Calculated properties

crystal & symmetry & system & theory & remark & result \\
\hline
a-In–Ga–Zn–O with cation ratio In:Ga:Zn = 1:1:2 & - & Zn atom (bonded to 4 O; 2.61 Å from the defect) at an O vacancy (charge 0; the missing O was bonded to 1 In, 1 Ga and 2 Zn; nearest metals Zn at 1.8 Å, Ga at 2.1 Å, In at 2.5 Å, Zn at 2.6 Å and Zn at 2.9 Å) & r2SCAN & not checked against measurements; a learned potential made the glass; with the core hole its sign may differ & initial-state ΔBE(Zn 1s) vs. the Zn mean in the defect-free film 0.30 eV; initial-state contribution to the Zn 1s binding energy shift, referenced to the same atom with no defect present 0.67 eV \\
CH3CH* → CH3C* + H* on Mo(110) & - & - & harmonic transition-state theory on rev-vdW-DF2 & this method missed its lab check on barriers & log10 k_fwd (s⁻¹) at 200 °C 12.7; log10 k_fwd (s⁻¹) at 300 °C 13.0; log10 k_fwd (s⁻¹) at 400 °C 13.1; 300 °C reverse rate constant per site at unit coverages, log10(k/s⁻¹) 5.0 \\
dissociation of adsorbed Al(N(CH3)2)3 into adsorbed Al(N(CH3)2)2 and N(CH3)2 on Al/Ir-terminated IrAl(110) & - & - & r2SCAN+rVV10//rev-vdW-DF2 & the same calculation in rev-vdW-DF2 missed its lab check & activation barrier relative to the adsorbed reactant 0.60 eV; transition-state energy relative to the gas-phase reactant -2.58 eV \\
gas-phase dissociative electron attachment e⁻ + MoO(OMe) → Mo(OMe)⁻ + O & - & - & ωB97M-V//ωB97X-D3(BJ) & not checked against measurements & reaction threshold energy from thermochemistry at 0 K 5.87 eV \\
wurtzite AlN & P63mc & vacancy of Al, net spin 2 μB at charge -1 and 1 μB at charge -2 & r2SCAN + one-dimensional multiphonon theory with HSE06 coupling & from an extrapolated curve; other routes probably dominate; such values missed their lab check badly, and real capture can be far faster & hole trapping cross-section at 300 K, direct multiphonon mechanism, trap charge -2 before capture 8.4e-21 cm² \\
atomic iodine adsorbed on the Si-terminated (210) surface of HfSi (b < c < a setting) & - & - & r2SCAN+rVV10//rev-vdW-DF2 & the same calculation in rev-vdW-DF2 missed its lab check & chemisorption or physisorption energy (negative if bound) -2.99 eV; formation energy (reference species: HI(g), H2(g)) -1.89 eV \\
pristine (100) surface of TiN & - & reaction [C5H7O2]* + HfCl4 → Cl* + [C5H7O2]HfCl3* at a full inhibitor layer of acetylacetone (enol) (bound by Hacac → C5H7O2* + ½ H2; 3.4 per nm²), surface cell area 1.78 nm² & r2SCAN+rVV10 & not checked against measurements; an unconfirmed saddle & transition-state energy referenced to the reactants at infinite separation 0.41 eV; energy barrier with respect to the adsorbed state 0.80 eV \\
the reaction CH2C(O)CHCC(CC)CC* → CH2C(O)CHCC(C)CC* + C* on Ru(10-11) & - & - & r2SCAN+rVV10//rev-vdW-DF2 & the same calculation in rev-vdW-DF2 missed its lab check & activation barrier relative to the adsorbed reactant 1.07 eV \\